According to r2SCAN meta-GGA, Mg2Pt in I4/mcm (on the lattice of Mg2Ni) has a (ρλ)_c of 28.17 10⁻¹⁶ Ω m².
According to DFT (PBEsol), La2Rh3Ge in R-3m (constrained to the Y2Rh3Ge lattice) has a (ρλ)_c of 9.643 10⁻¹⁶ Ω m².
At the r2SCAN meta-GGA level, Ni2PdZn3 in P4/mmm shows a (ρλ)_c of 18.73 10⁻¹⁶ Ω m².
According to r2SCAN meta-GGA, CuLa2N2 in I4/mmm has a (ρλ)_c of 23.84 10⁻¹⁶ Ω m².
According to r2SCAN meta-GGA, TaMo2W3 in P4/mmm has a (ρλ)_c of 9.106 10⁻¹⁶ Ω m².
At the r2SCAN meta-GGA level, ordered HfZn0.5Cd0.5 in P4/mmm shows a (ρλ)_c of 20.30 10⁻¹⁶ Ω m².
At the r2SCAN meta-GGA level, Ta4WNb in P4/mmm shows a (ρλ)_c of 10.36 10⁻¹⁶ Ω m².
According to DFT (PBEsol), Hf2Al in P63/mmc (on the lattice of Nb2Al) has a (ρλ)_c of 7.582 10⁻¹⁶ Ω m².
At the r2SCAN meta-GGA level, NbRu2RhAl2 in P4mm shows a (ρλ)_c of 46.70 10⁻¹⁶ Ω m².
At the r2SCAN meta-GGA level, W2Ru in P4/mmm shows a (ρλ)_c of 8.563 10⁻¹⁶ Ω m².
According to DFT (PBEsol), CaPt2Ge2 in I4/mmm has a (ρλ)_c of 13.72 10⁻¹⁶ Ω m².
According to DFT (PBEsol), Hf2NiAl3 in R-3m has a (ρλ)_c of 10.84 10⁻¹⁶ Ω m².
According to r2SCAN meta-GGA, LaAu2Ag2 in I4/mmm has a (ρλ)_c of 11.69 10⁻¹⁶ Ω m².
At the r2SCAN meta-GGA level, MgZrSb in P4/nmm shows a (ρλ)_c of 706.2 10⁻¹⁶ Ω m².
According to r2SCAN meta-GGA, PtB in P4/nmm has a (ρλ)_c of 13.18 10⁻¹⁶ Ω m².
At the r2SCAN meta-GGA level, Cu2Ga2Ge in P-3m1 (constrained to the Rh2Ga2Ge lattice) shows a (ρλ)_c of 9.264 10⁻¹⁶ Ω m².
According to DFT (PBEsol), ScSbTe in P4/nmm (constrained to the ScSbSe lattice) has a (ρλ)_c of 46.93 10⁻¹⁶ Ω m².
According to r2SCAN meta-GGA, Ta2ZrWC2 in P3m1 (constrained to the Ta2NbWC2 lattice) has a (ρλ)_c of 72.84 10⁻¹⁶ Ω m².
At the DFT (PBEsol) level, ordered BaMg1.5Zn0.5 in R-3m shows a (ρλ)_c of 12.34 10⁻¹⁶ Ω m².
According to DFT (PBEsol), Y2Zn2Te in P-6m2 has a (ρλ)_c of 38.38 10⁻¹⁶ Ω m², a Poisson's ratio (Hill) of 0.275, a speed of sound (longitudinal, polycrystalline) of 4.402 km/s, a polycrystalline shear wave velocity of 2.453 km/s and a Debye temperature ΘD from the average sound velocity of 284.1 K.
According to r2SCAN meta-GGA, Ti3MoAl2 in P4/mmm (remark: doubtful) has a (ρλ)_c of 34.65 10⁻¹⁶ Ω m².
According to DFT (PBEsol), RhPdAs in P4/nmm has a (ρλ)_c of 43.45 10⁻¹⁶ Ω m².
At the r2SCAN meta-GGA level, Sc5In in P-62m shows a (ρλ)_c of 9.397 10⁻¹⁶ Ω m².
According to r2SCAN meta-GGA, LaCo2B2 in I4/mmm (biaxial ε∥ = -2%, (001) plane) has a (ρλ)_c of 11.59 10⁻¹⁶ Ω m², a strain-induced change in total energy of 11.06 meV per atom and an average in-plane normal stress (+ tensile, − compressive) of -6.636 GPa.